{"compound": "wurtzite GaN", "space_group": "P63mc", "system": "Fe on Ga's site next to Li on Ga's site, charge +1, spin 3, about Cs symmetry, nucleus: Ga with 4 N at 1.93 to 1.95 Å, 4.54 Å from the atom with the most spin, mean of 2 alike", "method": "hybrid DFT (HSE06)", "remark": "may be spin-contaminated; the isotropic part lacks core polarization", "principal value of A(⁶⁹Ga) closest to zero [MHz]": -16.8, "middle principal value of A(⁶⁹Ga) by magnitude [MHz]": -17.6, "largest-magnitude principal value of the ⁶⁹Ga hyperfine tensor [MHz]": -17.6}
{"compound": "beta-gallium oxide", "space_group": "No. 12", "system": "Li–Zr defect pair (Li_{Ga}–Zr_{Ga}), charge +1, spin 1, on the Ga site with 4 O at a mean 1.84 Å and the Ga site with 6 O at a mean 2.00 Å, about C1 symmetry, nucleus: Ga with 6 O at 1.93 to 2.06 Å, 2.01 Å from the atom with the most spin", "method": "hybrid DFT (HSE06)", "remark": "the isotropic part lacks core polarization", "principal value of A(⁶⁹Ga) closest to zero [MHz]": -32.6, "middle principal value of A(⁶⁹Ga) by magnitude [MHz]": -33.0, "largest-magnitude principal value of the ⁶⁹Ga hyperfine tensor [MHz]": -34.1}
{"compound": "IGZO", "space_group": "No. 10", "system": "N–N defect pair (N_{O}–N_{O}), Ga and Zn ordered in rows, charge +1, spin 1/2, on the O site with 2 Ga and 2 Zn at a mean 1.99 Å and the O site with 2 Ga and 2 Zn at a mean 1.99 Å, about C2h symmetry, nucleus: Ga with 5 O at 1.88 to 2.16 Å, 3.55 Å from the atom with the most spin, mean of 4 alike", "method": "hybrid DFT (HSE06)", "remark": "the isotropic part lacks core polarization", "principal value of A(⁶⁹Ga) closest to zero [MHz]": -2.33, "middle principal value of A(⁶⁹Ga) by magnitude [MHz]": -3.26, "largest-magnitude principal value of the ⁶⁹Ga hyperfine tensor [MHz]": -3.39}
{"compound": "zinc-blende gallium arsenide", "system": "Os on the Ga site (Os_{Ga}), charge 0, spin 1/2, about C3v symmetry, nucleus: Ga with 4 As at 2.45 to 2.46 Å, 4.09 Å from the atom with the most spin, mean of 3 alike", "method": "hybrid DFT (HSE06)", "remark": "sensitive to the k-mesh; the isotropic part lacks core polarization", "principal value of A(⁶⁹Ga) closest to zero [MHz]": 214, "middle principal value of A(⁶⁹Ga) by magnitude [MHz]": 217, "largest-magnitude principal value of the ⁶⁹Ga hyperfine tensor [MHz]": 240}
{"compound": "α-alumina", "space_group": "No. 167", "system": "Ga–H defect pair (Ga_{Al}–Hᵢ), charge 0, spin 1/2, about C3 symmetry, nucleus: Ga with 1 H at 1.86 Å and 6 O at 1.93 to 2.05 Å, part of the defect, 1.86 Å from the atom with the most spin", "method": "hybrid DFT (HSE06)", "remark": "this charge is never the stable one; the isotropic part lacks core polarization", "principal value of A(⁶⁹Ga) closest to zero [MHz]": -89.8, "middle principal value of A(⁶⁹Ga) by magnitude [MHz]": -128, "largest-magnitude principal value of the ⁶⁹Ga hyperfine tensor [MHz]": -128}
{"compound": "zinc-blende gallium phosphide", "space_group": "No. 216", "system": "Hf on the Ga site (Hf_{Ga}), charge -1, spin 1, about C3v symmetry, nucleus: Ga with 4 P at 2.34 to 2.37 Å, 3.91 Å from the atom with the most spin, mean of 3 alike", "method": "hybrid DFT (HSE06)", "remark": "the isotropic part lacks core polarization", "principal value of A(⁶⁹Ga) closest to zero [MHz]": 129, "middle principal value of A(⁶⁹Ga) by magnitude [MHz]": 129, "largest-magnitude principal value of the ⁶⁹Ga hyperfine tensor [MHz]": 134}